crystal & space group & case & functional & calculated band gap [eV] \\
\hline
CaY2O2 & I4/mmm & (101) surface, 11.3 Å film & HSE06 hybrid DFT & 0.00 \\
WMoSeTe₃ & Pmn2₁ & - & HSE06 hybrid DFT & 1.21 \\
Fe₄CoPd₂Ni(110) & P4mm & 9.4 Å thick film & r2SCAN meta-GGA & 0.00 \\
Ca₆Sn₂NF & Fm-3m & - & HSE06 hybrid DFT & 0.64 \\